low-density amorphous InGaZnO4 (5.53 g/cm³), Zn atom (neighbours O at 1.93, 1.99 and 2.04 Å; H at 1.76 Å; nearest metal Zn at 3.02 Å; 1.76 Å from the defect) at an O vacancy holding two H (charge +2; as one H on metal and a hydroxyl; the missing O was bonded to 1 In, 1 Ga and 1 Zn; nearest metals Zn at 1.9 Å, In at 2.1 Å, Ga at 2.7 Å, Zn at 3.4 Å and Zn at 3.4 Å); r2SCAN (remark: such values missed their lab check; a learned potential made the glass); ⁶⁷Zn NMR quadrupolar coupling parameter C_Q -19.5 MHz; asymmetry parameter of the nuclear quadrupole interaction 0.43
amorphous indium gallium zinc oxide with an atomic ratio of In:Ga:Zn = 1:3:6, Zn atom (bonded to 3 O; 3.34 Å from the defect) at an O vacancy holding one H (charge -1; as H on metal; the missing O was bonded to 1 Ga and 2 Zn; nearest metals Ga at 1.5 Å, Zn at 1.7 Å, Zn at 1.8 Å, Zn at 2.7 Å and Ga at 3.3 Å); r2SCAN (remark: such values missed their lab check; a learned potential made the glass; metals trap two of the electrons, and in HSE06 such forms are almost never as stable as charge +1); ⁶⁷Zn NMR quadrupolar coupling parameter C_Q 56.5 MHz; asymmetry parameter of the nuclear quadrupole interaction 0.08